crystal  space group  case  functional  remark  result
reaction Si2Cl6* → 2 SiCl3* on Ni-terminated δ-Ni2Si(100) (axes b < a < c) precovered with 22.9 Ni per nm²  -  slab cell with a surface area of 1.05 nm²  harmonic transition-state theory on rev-vdW-DF2  this method missed its lab check on clean surfaces' barriers; the path may rise further; only an estimate, as no saddle converged; may be too fast, as any rise to the separated fragments isn't counted; further bonds break past the saddle  decadic logarithm of the forward rate coefficient in s⁻¹ at 200 °C 10.0; decadic logarithm of the forward rate coefficient in s⁻¹ at 300 °C 10.4; decadic logarithm of the forward rate coefficient in s⁻¹ at 400 °C 10.7; log10 γ at 300 °C, γ = reaction probability per gas-surface collision 0.0
cubic diamond (carbon)  -  substitutional platinum, charge -1, spin 3/2, about Td symmetry, nucleus: C with 4 C at 1.54 to 1.56 Å, 2.96 Å from the atom with the most spin, mean of 12 alike  DD-PBE0 on HSE06 geometries  -  ¹³C Fermi contact term a 5.08 MHz; ¹³C anisotropic hyperfine parameter b (A∥ = a + 2b) -0.38 MHz; Voronoi spin population of the atom 0.019 electrons
bare m-WO3(001) surface  -  ordered monolayer of the phosphonic acid C6H6F9O3P (R-PO(OH)2 → RPO3H* + H*, R = 1H,1H,2H,2H-perfluorohexyl, H* on a surface anion), coverage 3.69 molecules nm⁻², 2 per surface cell  optB88-vdW on rev-vdW-DF2 geometries  not checked against measurements; protons moved, so the layer isn't quite the equation's product  reaction energy per molecule relative to the uncoated surface and gas-phase molecules (negative = favorable) -2.80 eV
monoclinic HfO2  P21/c  W on Hf's site next to interstitial H, charge 0, spin 1/2, about C1 symmetry, nucleus: W with 1 H at 1.64 Å and 7 O at 2.01 to 2.23 Å, part of the defect and with the most spin  HSE06 hybrid DFT  transition-metal guests' couplings missed their lab check; much of the isotropic part may be the PAW potential's error; the PAW potential made test molecules' isotropic parts too large; the orbital term is left out, and may be large; the isotropic part lacks core polarization; in a test radical the isotropic part was over 25% off the all-electron value  isotropic hyperfine parameter a for ¹⁸³W -214 MHz
Si3H8* dissociation into SiH3SiHSiH3* and H* on the Si-terminated (112) surface of tetragonal WSi2 with 12.9 preadsorbed O atoms per nm²  -  slab cell with a surface area of 1.24 nm²  harmonic transition-state theory on r2SCAN+rVV10//rev-vdW-DF2  the same calculation in rev-vdW-DF2 missed its lab check on clean surfaces' barriers; the surface itself rearranges; it may split as it lands; may include a further rebuilding of the surface  decadic logarithm of the forward rate coefficient in s⁻¹ at 200 °C 0.3; decadic logarithm of the forward rate coefficient in s⁻¹ at 300 °C 2.3; decadic logarithm of the forward rate coefficient in s⁻¹ at 400 °C 3.7
a-InZnO (In:Zn = 1:2)  -  O atom (bonded to 1 In and 3 Zn; 3.28 Å from the defect) at an O vacancy (charge +2; the missing O was bonded to 3 Zn; nearest metals Zn at 2.1 Å, Zn at 2.2 Å, Zn at 2.8 Å, Zn at 2.8 Å and Zn at 3.2 Å)  LAK on r2SCAN geometries  such values missed their lab check; a learned potential made the glass  ¹⁷O NMR quadrupolar coupling parameter C_Q 1.38 MHz
4H-silicon carbide  -  pair made of a fluorine substitutional on carbon and a germanium substitutional on silicon, 4H polytype, charge 0, spin 1/2, on the hexagonal site of Si and the quasi-cubic site of C, about C1 symmetry, nucleus: C with 4 Si at 1.83 to 1.88 Å, 1.83 Å from the atom with the most spin  DD-PBE0 on HSE06 geometries  -  ¹³C Fermi contact term a 24.8 MHz; ¹³C anisotropic hyperfine parameter b (A∥ = a + 2b) 2.47 MHz; Voronoi spin population of the atom 0.033 electrons
clean InP(110) slab  -  surface In atom (bonded to 3 P, and to F of the adsorbate; 0.3 Å below the adsorbate-free surface's top heavy atom) beside reacted ClF3 (split into Cl (on In and P), 2 × F (on In) and F (on P)), coverage 0.68 × 10¹⁴ cm⁻²  r2SCAN ΔSCF on r2SCAN+rVV10 geometries  its lab check passed, but had no case like this; other products may be lower  XPS chemical shift of In 3d5/2 from the substrate component 0.14 eV; initial-state term of ΔEB(In 3d5/2) relative to the substrate line -0.20 eV; final-state contribution to the In 3d5/2 core-level shift relative to the substrate peak 0.34 eV